compound & symmetry & system & theory & remark & result \\
\hline
the third transition state in the aqueous cleavage of the Mo-O bond of MoO2(OH)-OMoO2OH (a cluster model of MoO3) by H2SO4 & - & 3 further explicit waters, etchant at 1 mol/L, its parts already together, a path on which the metal first binds the new group; at this point: Mo-O breaks & B3LYP-D4/C-PCM & - & Mo-O bond distance (bond to the leaving group) 2.930 angstrom; absolute value of the imaginary frequency 35 1/cm \\
argutite (germanium oxide) & - & Au_{Ge}, total spin moment of 1 μB in the 0 charge state and 2 μB in the -1 charge state & HSE06 & such energies were too low in their lab check & vertical absorption energy for exciting an electron from the defect at charge -1 to the conduction band 2.23 eV; vertical emission energy for recombination of a valence band hole with the defect in charge state -1 1.54 eV \\
Ta2C & P-3m1 & In migration by the vacancy mechanism, on Ta's site, paired with a vacancy of Ta & RPBE on r²SCAN geometries & the same calculation in r2SCAN missed its lab check & activation energy of diffusion at a fixed vacancy concentration 2.88 eV \\
a-In–Ga–Zn–O with cation ratio In:Ga:Zn = 1:1:2 & - & Zn atom (neighbours O at 1.85, 1.97 and 2.10 Å; H at 1.67 Å; nearest metal In at 3.03 Å; 1.67 Å from the defect) at an O vacancy holding one H (charge +1; as H on metal; the missing O was bonded to 2 In and 2 Zn; nearest metals Zn at 1.7 Å, In at 2.2 Å, In at 2.5 Å, Zn at 2.7 Å and Ga at 3.2 Å) & LAK ΔSCF on r²SCAN geometries & not checked against measurements; a learned potential made the glass; without the cell's charged background, about 0.2 eV higher per unit of positive charge & Zn 2p BE shift vs. mean Zn BE of the defect-free film 0.41 eV \\
aqueous [Sn(C2O4)(OH)]⁻ & - & distorted trigonal pyramidal, singlet, ligand bound by 2 carboxyl O; ligand, in any protonation state: oxalate & ωB97M-V/SMD//B3LYP-D4 with no outer waters & - & lowest Sn–O(carboxyl) Wiberg bond index 0.38; maximum bond order (Wiberg) between Sn and a coordinated carboxyl O 0.39; Sn–hydroxido Wiberg BO 0.66 \\
interstitial-type H defect near the boundary of non-crystalline La₂O₃ on non-crystalline SiO₂ & - & on the a-SiO₂ side, 3.5 Å from interface 2, bonds: 1 O at charge +1, 1 Si at charge -1 & HSE06 & one site in one model; one charge is only metastable; not converged with the cell's size; its depth differs with its charge; this method missed its lab check & ε(+1/0) − E_VBM, a-La₂O₃ 5.28 eV; trap depth below the conduction band of amorphous La₂O₃, +1/0 transition -0.56 eV; ε(+1/0) − E_VBM, a-SiO₂ 7.48 eV; trap depth below the conduction band of amorphous SiO₂, +1/0 transition -0.01 eV \\
wurtzite aluminium nitride & P6₃mc & Ge_{Al}–Y_{Al} center, charge +1, atom: Y with 5 N at 2.14 to 2.90 Å, part of the defect & HSE06 ΔSCF on r²SCAN geometries & such values missed their lab check, which had only other elements & Y 3d BE shift referenced to the yttrium-on-aluminum defect with charge 0 0.58 eV \\
cubic yttrium(III) oxide & - & Sb_{Y}, at the Y site with 6 O neighbors (average distance 2.28 Å), spin moment 0 μB in the +2 charge state and 1 μB in the +1 charge state & HSE06 & one charge is never the lowest (negative U); from an extrapolated curve; such barriers missed their lab check, and real ones can be far lower & classical thermal barrier for electron capture from the 1D configuration-coordinate model, starting charge state +2 0.20 eV \\
pristine TiN (100) facet & - & O atom (bonded to C, and to Ti of the surface) of intact adsorbed HCHO, at a coverage of 0.86/nm² & PBEsol ΔSCF on r²SCAN+rVV10 geometries & not checked against measurements & O 1s BE shift (after adding the work function of the surface without adsorbates, reference: O attached to C in HCHO vapor) -6.06 eV \\
Al(Me-amd)(C2H5) adsorbed on Al-terminated Ni2Al3(10-11) & - & Me-amd: N,N'-dimethylacetamidinate & r²SCAN+rVV10//rev-vdW-DF2 & the same calculation in rev-vdW-DF2 missed its lab check & formation energy referenced to solid Al and gas-phase CH₄, NH₃ and H₂ 3.18 eV \\
free sheet of graphene & - & one impact of a neutral 50 eV Ar atom, incident at 55° from the normal, on a line that passes 1.92 Å from C at the top and 1.27 Å from C at the top, slab at 0 K & r²SCAN molecular dynamics & one trajectory, not a mean & total kinetic energy of the atoms remaining at the end of the 155 fs trajectory 13.48 eV; increase in potential energy at the end of the 155 fs run 9.47 eV; heat carried away to the surrounding material via damping during the entire 155 fs simulation 2.66 eV \\
hydroxylated anatase TiO₂(001) surface (4.7 terminal OH/nm²) & - & N atom (in C4H13N2Si; bonded to 2 C and Si; accepting an H bond from O) of the adsorbed product of the step O-H* + SiH(NMe2)3 → O-SiH(NMe2)2* + HNMe2, at a coverage of 0.78/nm² & PBEsol ΔSCF on r²SCAN+rVV10 geometries & not checked against measurements; the real surface's full reconstruction is left out; the product may have lower forms & N 1s CLS (ref.: N bonded to 2 C and Si in SiH(NMe2)3 gas) 0.59 eV \\
O vacancy defect near the interface of an amorphous SiO₂ film with a β-Ga₂O₃(2̄01) substrate & - & z = 0.4 Å into a-SiO₂ (z = 0 at interface 2), bonding neighbors: 2 Ga, 1 Si & HISS & one site in one model; the same calculation in HSE06 missed its lab check & effective U for charge state +1 0.29 eV \\
amorphous CaMgSi2O6 & - & one H2O molecule, at one cell's bottleneck, in a ring of 4 Ca, 1 Si and 5 O atoms, centred 1.83 Å from the nearest atom of the undisturbed glass, closest contact H to O 1.47 Å, at the transition state & r²SCAN+rVV10 & a learned potential made the glass; bonds of the glass change; for the intact gas, which may also react with the glass & highest harmonic vibrational wavenumber of the guest in the rigid glass 3390 1/cm; 2nd highest guest harmonic frequency in the frozen-host approximation 2830 1/cm; 3rd highest harmonic vibrational wavenumber of the guest in the rigid glass 1640 1/cm; 4th largest harmonic wavenumber of the guest species with the host immobilized 1000 1/cm; 5th largest harmonic wavenumber of the guest species with the host immobilized 830 1/cm; 6th largest harmonic wavenumber of the guest species with the host immobilized 800 1/cm \\
one adsorbed gold atom at a step with a triangular microfacet (B type) on the (0001) surface of zirconium & - & - & GGA-PBEsol & the same calculation in r2SCAN+rVV10 missed its lab check on barriers & migration barrier on the upper terrace, by hopping 0.105 eV; activation energy for adatom hopping along the foot of the step 0.273 eV; Ea for step descent by hopping (initial state at the upper step edge) 0.713 eV; Ehrlich-Schwoebel (ES) barrier, hopping mechanism, as descent saddle minus terrace saddle 0.695 eV; Ea for step descent by exchange (initial state at the upper step edge) 0.329 eV; additional step-edge barrier for exchange descent, taken as descent saddle energy minus terrace saddle energy 0.311 eV \\
one Pb adatom on free-standing monolayer h-BN with a four-atom hole (one N and its three neighbours) whose 6 rim atoms are replaced by O & - & - & rev-vdW-DF2 on r²SCAN+rVV10 geometries & the same calculation in r2SCAN+rVV10 missed its lab check & adsorption energy at the most stable site, relative to the isolated atom (positive = bound) 0.52 eV; saddle-point energy for permeation relative to the free atom 0.55 eV; energy change from an adatom on the pristine sheet to the most stable site -0.03 eV; ETS for penetration vs. adatom on the pristine sheet 1.04 eV \\
CCHCHCHO/Pt(111) adsorption system & - & - & optB88-vdW//rev-vdW-DF2 & the same calculation in rev-vdW-DF2 missed its lab check & formation energy E_f with respect to gaseous CH₄, H₂O and H₂ 4.77 eV \\
beta-gallia & - & Fe_{Ga}–Li_{Ga} center, charge +1, spin 3, on the Ga site with 4 O at a mean 1.84 Å and the Ga site with 6 O at a mean 2.00 Å, about C1 symmetry, nucleus: Fe with 6 O at 1.71 to 2.13 Å, part of the defect and with the most spin & r²SCAN on HSE06 geometries & - & site spin magnetisation (Voronoi-cell integration) 3.365 electrons \\
rutile SnO2 & P42/mnm & In on Sn's site, charge 0, spin 1/2, about Cs symmetry, nucleus: Sn with 6 O at 2.04 to 2.08 Å, 4.89 Å from the atom with the most spin, mean of 2 alike & DD-PBE0 on HSE06 geometries & the isotropic part lacks core polarization & a_iso(¹¹⁹Sn) 12.7 MHz; axial component b of the tin-119 hyperfine tensor (A∥ = A_iso + 2b) -0.66 MHz \\
one zirconium atom on an unsupported 1H-MoTe₂ monolayer with a pair of tellurium vacancies stacked directly above one another in the two faces & - & - & RPBE on r²SCAN+rVV10 geometries & the same calculation in r2SCAN+rVV10 missed its lab check & saddle-point energy for permeation relative to the free atom -4.50 eV; ETS for penetration vs. adatom on the pristine sheet -2.73 eV \\
interstitial-type O defect near the boundary of non-crystalline Al₂O₃ on non-crystalline InGa₃Zn₂O₈ & - & 0.2 Å into the amorphous Al₂O₃ layer from interface #1, charge-+1 geometry bonded to 1 Ga + 1 O, charge--2 geometry bonded to 2 Ga + 1 Zn & HSE06 & one site in one model; a metastable level; its depth differs with its charge; this method missed its lab check & ε(-1/-2) − E_VBM, a-Al₂O₃ 1.59 eV; trap depth below the conduction band of amorphous Al₂O₃, -1/-2 transition 3.85 eV \\
bilayer of H-MoSTe (S-Mo-Te from the bottom) on H-MoSTe (Te-Mo-S from the bottom) sliding from AbA BaB to AbA CbC stacking & - & stacking sequence read from the bottom up, capital letters denote anions & LDA & not checked against measurements; rough, as the gap is nearly or fully closed & interlayer sliding barrier starting from AbA CbC stacking 27.29 meV per unit cell; sliding barrier per area (out of AbA CbC stacking) 2.908 meV/Å²; interlayer sliding barrier starting from the AbA BaB configuration 13.36 meV per unit cell; peak interlayer shear stress (out of AbA CbC stacking) 812 MPa \\
zircon (ZrSiO₄) & - & Y_{Zr}, charge +1, spin 1, about C1 symmetry, nucleus: O with 1 Si at 1.66 Å and 2 Zr at 2.22 to 2.29 Å, 6.87 Å from the atom with the most spin & DD-PBE0 on HSE06 geometries & - & isotropic hyperfine parameter a for ¹⁷O -25.0 MHz; A_dip(¹⁷O) (A∥ = A_iso + 2A_dip) -27.8 MHz; site spin magnetisation (Voronoi-cell integration) 0.335 electrons \\
loss of one H atom from adsorbed CH₃CH(CH₃)NCCH₃ to the Co/Si-terminated CoSi₂(110) surface, leaving CH₃CH(CH₂)NCCH₃* and H* & - & - & optB88-vdW//rev-vdW-DF2 & not checked against measurements & surface reaction energy ΔE, each adsorbate in its own cell 0.34 eV \\
bcc W Σ13 (431)[1̄11] symmetric tilt grain boundary containing B & - & A = 1.02 nm² per solute & r²SCAN & only its sign was checked against measurements & effect of solute on work of separation, per solute atom, Rice-Wang (positive = cohesion-enhancing, negative = embrittling), without solute rearrangement to other surface sites 0.65 eV; solute-induced change in work of separation, without solute migration to a more stable surface site 0.10 J m-2 \\
CF₃C(O)CHC(CF)O* dissociating to CF₂C(O)CHC(CF)O* + F* on Al/Cu-terminated η2-CuAl(001) (b < c < a) & - & - & optB88-vdW//rev-vdW-DF2 & the same calculation in rev-vdW-DF2 missed its lab check & activation barrier relative to the adsorbed reactant 0.21 eV \\
an O vacancy with added N near the interface of amorphous HfO2 on amorphous SiO2 (model 2) & - & 0.3 Å into the amorphous HfO2 from interface 1 & HSE06 & one site in one model; a lower structure may be missing; the passivant doesn't stay bonded at the defect; includes a wider rearrangement of the stack; its depth differs with its charge; not checked against measurements & binding energy of N relative to a free N atom (positive if bound), Fermi level at the VBM of amorphous HfO₂ 5.37 eV \\
Ru₂Al₃ & I4/mmm & vacancy-assisted potassium migration, replacing ruthenium, with a ruthenium-site vacancy as its partner & PBEsol on r²SCAN geometries & the same calculation in r2SCAN missed its lab check; may not be converged with the cell's size & activation energy of diffusion at a fixed vacancy concentration 2.28 eV \\
planar-constrained hexagonal h-ZnO with 4.17% of the cations replaced by Li and 4.17% by Y & - & fully relaxed Zn₄₄Li₂Y₂O₄₈ supercell, one special quasi-random structure & LDA & not checked against measurements & lattice parameter a 3.390 angstrom; c-axis length 4.438 angstrom \\
aqueous cleavage of the As-O bond of As(OH)2-OAs(OH)2 (a cluster model of the native oxide of a III-V compound of As) by OH⁻ & - & 1 M etchant, 3 more waters treated explicitly, associative channel & B3LYP-D4/C-PCM & this method missed its lab check & Gibbs free energy increase at 25 °C between the two points that define the ωB97M-V barrier 51.4 kJ/mol \\
Sr,Ta-codoped polar orthorhombic HfO₂ (Pca2₁) with 6.25% Sr and 12.5% Ta on the cation sites & - & fully relaxed Hf₂₆Ta₄Sr₂O₆₄ supercell, one special quasi-random structure & LDA & not checked against measurements & K_VRH 225 GPa; polycrystalline shear modulus in the Hill approximation 107 GPa \\
gaseous Mo(PF3)5 & - & name: pentakis(trifluorophosphine)molybdenum & G0W0@ωB97X-D3(BJ)//ωB97X-D3(BJ) & not checked against measurements & binding energy of occupied level 7, counted from the highest, with levels of like energy grouped 15.8 eV; binding energy of occupied level 8, counted from the highest, with levels of like energy grouped 16.0 eV; binding energy of occupied level 9, counted from the highest, with levels of like energy grouped 16.5 eV; binding energy of occupied level 10, counted from the highest, with levels of like energy grouped 16.8 eV; binding energy of occupied level 11, counted from the highest, with levels of like energy grouped 17.4 eV; binding energy of occupied level 12, counted from the highest, with levels of like energy grouped 17.7 eV \\